Computed values

1. GaAl5P4As2 [P3m1], neutral P vacancy (site 4 of 4), 36-atom cell: BEEF-vdW largest spin moment on one atom 0.066 μB
2. RuCoAl(001) surface [Cmcm, no. 63], 10.6 Å film: DFT (PBEsol) mean distance to the nearest neighbour 2.424 Å, distance between the film's outermost nuclei 8.963 Å, shortest distance between two atoms 2.325 Å
3. ZrWN2 [P-6m2], neutral W interstitial, 32-atom cell: r2SCAN+SOC density of states within about 0.4 eV of the Fermi level 0.376 states/eV per atom
4. Ni2AgIn(10-10) surface [P-3m1, no. 164], 10.2 Å film: DFT (PBEsol) surface energy 1.43 J/m²
5. SrAuSbSe3 [P2_1/m, no. 11], lanthanum substituting for strontium (LaSr), 1 in 4: DFT (PBEsol) substitution energy -0.54 eV
6. HgSbTeI [Cm], (010) surface, 8.5 Å film: HISS ionization energy 5.70 eV
7. CsBaIrH6 [F-43m], (110) surface, 5.8 Å film: MACE-MPA-0 (machine-learned potential) surface energy 0.21 J/m²
8. CaAu6Si2 [P4/mmm, no. 123], neutral antisite silicon on the gold sublattice (SiAu) (8-fold site), 36-atom cell: HSE06 hybrid DFT density of states within about 0.4 eV of the Fermi level 0.261 states/eV per atom
9. Co2Pt, (110) film, about 7 Å thick ({100} on the underlying cubic axes), with Rh for the outermost Co: LDA (VWN) magnetic moment 0.77 μB per atom
10. Cd5ZnS3Se3 [P3m1, no. 156], neutral cadmium vacancy (VCd) (site 1 of 5), 36-atom cell, from the pure elements: SevenNet-0 (machine-learned potential) formation energy 3.15 eV
11. Mn4Al3 [I4/mmm, no. 139]: PET-OMat-S (machine-learned potential) (remark: without LO-TO splitting) highest zone-center phonon 401 cm⁻¹
12. PdAu4In [C2/m]: HSE06 hybrid DFT density of states within about 0.4 eV of the Fermi level 0.259 states/eV per atom
13. TaMn5Al4(101) surface [P4/mmm, no. 123], 11.7 Å film: HSE06 hybrid DFT (remark: doubtful) work function 3.81 eV
14. AgGaSTe(010) surface [Cc, no. 9], 4.2 Å film: mBEEF theoretical band gap 2.38 eV
15. KYRuH6 [F-43m, no. 216], neutral antisite yttrium on the ruthenium sublattice (YRu), 72-atom cell: r2SCAN meta-GGA theoretical gap between filled and empty levels 1.084 eV
16. RuCu3O6 [R-3, no. 148], iridium substituting for ruthenium (IrRu) (site 1 of 2), 1 in 4: DFT (PBEsol) (remark: doubtful) substitution energy 0.72 eV
17. Ca2CuGa3Al4 [P-4m2], neutral Ga vacancy (5-fold site), 30-atom cell: N12 density of states within about 0.4 eV of the Fermi level 0.339 states/eV per atom
18. TiAu3Zn2 [P4/mmm]: DFT (PBEsol) magnetic moment 0.11 μB per atom
19. WMo7 [P4/mmm, no. 123], neutral tungsten vacancy (VW), 32-atom cell, W-rich: MACE-MPA-0 (machine-learned potential) formation energy 3.00 eV
20. TiPbO4 [I4_1md, no. 109], neutral oxygen vacancy (VO) (next to 1 Pb and 2 Ti), 24-atom cell: r2SCAN meta-GGA mean outward shift of the defect site's first shell of neighbours 0.020 Å, largest shift of a host atom 0.827 Å
21. Co2AlSi2 [P-3m1], Pd substituting for Co, 1 in 12: HSE06 hybrid DFT substitution energy -0.34 eV
22. Ca2MgS3 [P-3m1, no. 164], selenium substituting for sulfur (SeS) (next to 6 Ca), 1 in 12: r2SCAN meta-GGA lattice constant a 3.927 Å, lattice constant c 9.626 Å, mean distance from the doped site to its 6 nearest neighbours 2.865 Å, change in volume per atom 1.129 %
23. LaWN2 [C2/m]: PET-OMAD-S (machine-learned potential) volume 14.5 Å³ per atom
24. Al6P2AsSb3 [P3m1], neutral P vacancy (site 2 of 2), 48-atom cell, from the pure elements: vdW-DF-cx (remark: doubtful: it includes the strain energy of another functional's geometry) formation energy 3.03 eV